Calculated properties

dangling bond of Si3≡Si• type near the Si(001)/HfO$_{2}$ interface, 0.6 Å into the Si from interface 1, the upper (001) face of Si against HfO2, total charge 0, reaction: Si• + NH3 → Si-NH2 + H by r²SCAN+rVV10 (remark: one path at one site in one model; the bonds that change differ from those named; the released atom ends up bonded, not free; not checked against measurements) => apparent reaction barrier measured from the isolated neutral dangling bond and gaseous NH$_{3}$ 1.11 eV
HfZrO4 (space group Pc), N on O's site next to Sr on Hf's site, polar orthorhombic phase, Hf and Zr in alternate (001) planes, charge +2, at a 3-fold site of O, C1 symmetry, local vibrational mode: the 2nd highest of 2, an asymmetric O-N-O stretch by HSE06 at r²SCAN's lattice (remark: its lab check passed, but had no case like this) => harmonic vibrational wavenumber 1097 cm-1
amorphous gallium-zinc oxide (5:1 Ga:Zn), O atom (bonded to 3 Ga; 2.76 Å from the defect) at an O vacancy (charge 0; the missing O was bonded to 3 Ga; nearest metals Ga at 1.6 Å, Ga at 1.6 Å, Ga at 2.9 Å, Zn at 3.7 Å and Ga at 3.7 Å) by r²SCAN (remark: such values missed their lab check; a learned potential made the glass) => ¹⁷O C_Q 5.42 MHz, electric-field-gradient (EFG) asymmetry η 0.18
germanium, substitutional antimony neighboring substitutional nitrogen, at the measured lattice, charge 0, atom: Sb with 3 Ge at 2.61 to 2.62 Å and 1 N at 3.13 Å, part of the defect by r²SCAN ΔSCF (remark: such values missed their lab check, which had only other elements; one k-point can split like atoms by about 0.3 eV) => Sb 3d XPS chemical shift vs. Sb on the Ge site (q = +1) -1.00 eV, initial-state term of ΔE$_{B}$(Sb 3d) (reference: Sb on the Ge site, defect charge +1) -1.03 eV, Sb 3d XPS shift due to final-state effects (referenced to antimony substituting for germanium in the +1 charge state) 0.03 eV
Si dangling bond (backed by three Si) with added SH near the interface of SiO2 on Si0.75Ge0.25(001) strained to Si, 0.8 Å deep in Si$_{0.75}$Ge$_{0.25}$, measured from interface 2 by r²SCAN (remark: one site in one model; the site was built around H, so may be tight; a lower structure may be missing; its depth differs with its charge; not checked against measurements) => passivation reaction energy (negative if exothermic) exchanging atoms with orthorhombic S8 and H2 molecules (Fermi level at mid-gap of Si0.75Ge0.25) -1.03 eV, passivation energy E$_{pass}$ (H$_{2}$S in, 1/2 H$_{2}$ out, negative = exothermic) at midgap Fermi level of Si$_{0.75}$Ge$_{0.25}$ -0.75 eV
Al$_{2}$SbAs (space group No. 115), manganese replacing aluminum, chemically ordered alloy, elemental reservoirs (Δμ$_{i}$ = 0 for all species) by HSE06 (remark: a hybrid suits this metal reservoir poorly; not checked against measurements) => formation energy with the Fermi level at midgap 0.20 eV, stable charge state q at midgap E$_{F}$ -1 e, defect formation energy ΔH$_{D}$,q (q = 0, E$_{F}$ = E$_{V}$) 0.48 eV, defect formation energy ΔH$_{D}$,q (q = -1, E$_{F}$ = E$_{V}$) 0.87 eV
a single Bi adatom on bare GaN(10-10) by transition-state theory on HSE06//r²SCAN+rVV10 with r²SCAN+rVV10's prefactor (remark: the same calculation in r2SCAN+rVV10 missed its lab check on barriers; assumes that the spin changes freely along the path) => per-path rate constant for hopping in the direction with the second-lowest barrier at 25 °C 1.4e-12 s⁻¹, per-path rate constant for hopping in the direction with the second-lowest barrier at 100 °C 1.4e-07 s⁻¹, per-path rate constant for hopping in the direction with the second-lowest barrier at 250 °C 0.071 s⁻¹, per-path rate constant for hopping in the direction with the second-lowest barrier at 400 °C 100 s⁻¹
amorphous phase of In-Ga-Zn-O with 1:3:2 cation stoichiometry, Zn atom (bonded to 4 O; 3.67 Å from the defect) at an O vacancy with one H 2.5 Å away (charge -1; as H on metal; the missing O was bonded to 2 In, 1 Ga and 1 Zn; the metals nearest to the vacant site are In at 1.8 Å, In at 1.9 Å, Ga at 2.3 Å, Zn at 2.5 Å and Zn at 3.7 Å) by r²SCAN (remark: not checked against measurements; a learned potential made the glass; metals trap two of the electrons, and in HSE06 such forms are almost never as stable as charge +1; without the cell's charged background, about 0.2 eV higher per unit of positive charge; with the core hole its sign may differ) => initial-state Zn 1s core-level binding energy shift relative to the Zn average in the defect-free film -0.13 eV, defect-induced initial-state shift in the Zn 1s binding energy of the same atom -0.08 eV
α-cristobalite SiO$_{2}$(101) slab bearing 4.9 single silanols (≡Si-OH) per square nanometer of surface, band of the Si-O stretch of OH bonded to Hf and Si (one mode per cell) at the reacting site before the step O-HfBr3* + H2O → O-HfBr2(OH)* + HBr (earlier: HfBr4 binds at O-H and loses Br as HBr), A$_{cell}$ = 1.6 nm² by rev-vdW-DF2 (remark: not checked against measurements; less sure, as it couples to atoms that were held) => per-cell infrared absorption intensity for light polarized normal to the surface 38 km/mol
the reactant complex of the gas-phase addition Nb((CH3)3CN)(N(CH3)2)3 + BH3 → NbH(BH2NC(CH3)3)(N(CH3)2)3, singlet by ωB97X-D3(BJ) => length of the B–H bond that is cleaved in the reaction 1.26 Å, boron-hydrogen bond order from Mayer analysis for the bond that the reaction breaks 0.77, Nb–H distance (bond formed in the reaction) 2.15 Å, Mayer bond order (MBO) of the Nb–H bond created during the reaction 0.19, B–N distance (bond formed in the reaction) 3.65 Å, Mayer bond order (MBO) of the B–N bond created during the reaction 0.00
transition state for diffusion of N into the Al-terminated θ-CuAl2(001) surface, 9.6 nitrogen atoms per square nanometre adsorbed (7 per cell), the most weakly bound one between its most stable site up to 2.15 Å deep and its most stable site 2.15 to 5 Å deep, the others staying on the surface by rev-vdW-DF2 (remark: the layer reconstructs the surface, and other reconstructions may be lower; a whole plane shifted sideways, so it may depend on the slab's size; the saddle leads to a state with another adatom moved) => largest shift in a host atom's position caused by all nitrogen atoms in the cell 1.41 Å, elastic energy stored in the cell's host lattice by all its nitrogen atoms 3.84 eV
interstitial H in amorphous In2O3 (in cells of 150 atoms), structure 5, 150 atoms per cell, E$_{F}$ = E$_{C}$, μ = ½E(H$_{2}$) by HSE06 (relaxed in HSE06) (remark: a learned potential made the glass; not checked against measurements) => formation energy at the most stable site in charge state +1 -1.51 eV, lowest formation energy over sites at charge -1, considering only hydride configurations at -1 1.54 eV, formation energy E$_{f}$ at the most favorable site for OH with two neighboring trapped electrons at charge -1 1.16 eV
amorphous indium-zinc oxide (2:1 In:Zn), In atom (bonded to 5 O; to 6 O without the defect; 2.37 Å from the defect) at an O vacancy (charge +2; the missing O was bonded to 4 In; nearest metals In at 2.4 Å, In at 2.4 Å, In at 2.7 Å, In at 2.9 Å and Zn at 3.6 Å) by r²SCAN (remark: such values missed their lab check, which had only other elements; a learned potential made the glass) => quadrupole coupling constant C_Q of ¹¹⁵In -210 MHz, electric-field-gradient (EFG) asymmetry η 0.36
MoP (space group P-6m2), F trapped at a vacancy of Mo, F next to 2 Mo and 4 P, including the vacancy's formation, F taken from HF with release of H2, removed Mo referred to the pure element by r²SCAN+rVV10 on rescaled r²SCAN geometries (remark: not checked against measurements) => E$_{sol}$ (no ZPE) 3.76 eV, dissolution energy with r2SCAN zero-point correction 3.71 eV
monoclinic zirconia (space group No. 14), scandium replacing zirconium neighboring fluorine replacing oxygen, q = +1, S = 1/2, 3-fold coordinated O site with a mean Zr–O distance of 2.09 Å, approximate C1 symmetry by HSE06 => total net spin on fluorine atoms 0.01 electrons, total net spin on oxygen atoms 1.03 electrons, total net spin on scandium atoms -0.01 electrons, total net spin on zirconium atoms -0.03 electrons
V2AlC (space group P63/mmc), Rh migration by the vacancy mechanism, on Al's site, paired with a vacancy of Al by optB86b-vdW on r²SCAN geometries (remark: not checked against measurements) => solute–vacancy binding energy (positive = attractive) -0.08 eV